Calculated properties

monoclinic HfO$_2$, Si$_{Hf}$–La$_{Hf}$ complex, charge -1, atom: Si with 4 O at 1.63 to 1.70 Å, part of the defect
functional: PBEsol ΔSCF on r2SCAN geometries
remark: such values missed their lab check; the frozen core may make Si's shifts 10 to 20% too large
Si 2p core-level shift with respect to Si_Hf in the 0 charge state: -0.33 eV

SiO2 on Si0.75Ge0.25(001) strained to Si, Si atom (bonded to 2 Si at 2.31 to 2.34 Å and 1 Ge at 2.44 Å; 0.0 Å from the defect's centre; 0.7 Å into the Si0.75Ge0.25 from the interface) at a Si dangling bond (backed by two Si and one Ge, a centre of the Pb family) (charge -1; 0.7 Å into the Si0.75Ge0.25 from the interface) in a stack
functional: PBEsol ΔSCF on HSE06 geometries
remark: atoms' shifts narrowly missed their lab check; one small model of the interface; the alloy is an ordered stand-in; the frozen core made Si's shifts 12% too large in test molecules
change in the same atom's Si 2p binding energy on introducing the defect: -1.24 eV
ΔE$_B$^initial(Si 2p) vs. the same atom without the defect: -1.02 eV
final-state contribution to the Si 2p core-level shift relative to the same atom without the defect: -0.22 eV